First-principles data

Nb5Cr (space group Cmmm), under 10 GPa by PET-OMat-S (machine-learned potential) -> minimum optical phonon frequency ω_min at the Γ point (imaginary modes negative) 126.7 cm^-1
dicalcium cuprate (space group Immm) by optB88-vdW -> minimum optical phonon frequency ω_min at the Γ point (imaginary modes negative) 125.2 cm^-1
scheelite-type barium tungstate (space group I41/a), +2.4% shear, axes [110] and [001] by r²SCAN -> minimum optical phonon frequency ω_min at the Γ point (imaginary modes negative) 61.78 cm^-1
Ba2Mg3Al (space group R-3m) by HSEsol -> minimum optical phonon frequency ω_min at the Γ point (imaginary modes negative) 81.82 cm^-1
ordered Y2In0.5Al0.5 (space group P-6m2), constrained to the Sc4InAl lattice by HSE12 -> minimum optical phonon frequency ω_min at the Γ point (imaginary modes negative) 75.94 cm^-1
cubic perovskite BaMoO3 (space group Pm-3m), uniaxial strain ε = +0.5% along [001] by PET-OMat-S (machine-learned potential) -> minimum optical phonon frequency ω_min at the Γ point (imaginary modes negative) 125.5 cm^-1
ordered Ga0.75Al0.25P0.5Sb0.5 (space group Cmm2), uniaxial strain ε = +4.5% along [001] by HSE -> minimum optical phonon frequency ω_min at the Γ point (imaginary modes negative) 73.48 cm^-1
Ni3PdAg (space group C2/c) by EAM (force field) -> minimum optical phonon frequency ω_min at the Γ point (imaginary modes negative) 52.77 cm^-1
ordered Mg0.5Hg0.5Se0.75Te0.25 (space group P3m1) by SevenNet-l3i5+D3(BJ) (machine-learned potential) -> minimum optical phonon frequency ω_min at the Γ point (imaginary modes negative) 17.60 cm^-1
Ba4SbTe2Cl (space group I4/mmm) by r2SCAN+D3(BJ) -> minimum optical phonon frequency ω_min at the Γ point (imaginary modes negative) 40.01 cm^-1
ZrSn2S3Se3 (space group P3m1), +0.5% equibiaxial strain in (0001) by rVV10 -> minimum optical phonon frequency ω_min at the Γ point (imaginary modes negative) 20.20 cm^-1
HfV4W (space group F-43m) by HSE -> minimum optical phonon frequency ω_min at the Γ point (imaginary modes negative) 137.8 cm^-1
Ta2VMoC4 (space group R3m) by GGA-PBEsol -> minimum optical phonon frequency ω_min at the Γ point (imaginary modes negative) 79.82 cm^-1
Cd2HgZnS4 (space group R3m), +2% uniaxial strain along [1-100] by Stillinger-Weber (force field) -> minimum optical phonon frequency ω_min at the Γ point (imaginary modes negative) 47.79 cm^-1
zirconium diselenide (space group R-3m), constrained to the ZrS2 lattice by r2SCAN+D3(BJ) -> minimum optical phonon frequency ω_min at the Γ point (imaginary modes negative) 28.14 cm^-1
PdGa (space group Pnma), constrained to the PdSn lattice by HSE -> minimum optical phonon frequency ω_min at the Γ point (imaginary modes negative) 33.85 cm^-1